Simulation summary

| Crystal | Symmetry | Functional | Result |
|---|---|---|---|
| BaAg | Cmcm | DFT-r2SCAN | nearest neighbours (Ag–Ag) 2.97 Å; nearest neighbours (Ba–Ag) 3.46 Å |
| Mg8NiRh2 | C2/m, monoclinic | DFT-r2SCAN | nearest neighbours (Mg–Rh) 2.66 Å; nearest neighbours (Mg–Ni) 2.70 Å |
| NaCuPaSe3 | Cmcm | DFT-r2SCAN | nearest neighbours (Cu–Se) 2.43 Å; nearest neighbours (Pa–Se) 2.86 Å; nearest neighbours (Na–Se) 3.11 Å |
| YMn2B2 | C2/c, monoclinic | DFT-r2SCAN | nearest neighbours (B–B) 1.74 Å; nearest neighbours (Mn–B) 2.10 Å; nearest neighbours (Y–B) 2.75 Å |
| MnNi15Ge4 | P4/mmm | DFT-r2SCAN | nearest neighbours (Ni–Ge) 2.48 Å; nearest neighbours (Ni–Ni) 2.48 Å; nearest neighbours (Mn–Ni) 2.50 Å |
| Sc3Pd | Cmcm | DFT-r2SCAN | nearest neighbours (Sc–Pd) 2.72 Å |
| EuAg2Si2 | I4/mmm, tetragonal | DFT-r2SCAN | nearest neighbours (Si–Si) 2.30 Å; nearest neighbours (Ag–Si) 2.61 Å; nearest neighbours (Eu–Si) 3.24 Å |
| Nb2RuPdSn2 | I-42d | DFT-r2SCAN | nearest neighbours (Nb–Ru) 2.64 Å; nearest neighbours (Pd–Sn) 2.68 Å |
| Rb2TlNbS4 | I-4, tetragonal | r²SCAN+rVV10 | nearest neighbours (Nb–S) 2.28 Å; nearest neighbours (Tl–S) 3.00 Å; nearest neighbours (Rb–S) 3.19 Å |
| BiAlRuO6 | P42nm | DFT-r2SCAN | nearest neighbours (Al–O) 1.90 Å; nearest neighbours (Ru–O) 1.96 Å; nearest neighbours (Bi–O) 2.11 Å |
| BaInIrO6 | P312 | DFT-r2SCAN | nearest neighbours (Ir–O) 1.90 Å; nearest neighbours (In–O) 2.16 Å; nearest neighbours (Ba–O) 2.70 Å |
| K2LiMnAs2 | Ibam, orthorhombic | r²SCAN+rVV10 | nearest neighbours (Mn–As) 2.52 Å; nearest neighbours (Li–As) 2.68 Å; nearest neighbours (K–Li) 3.34 Å |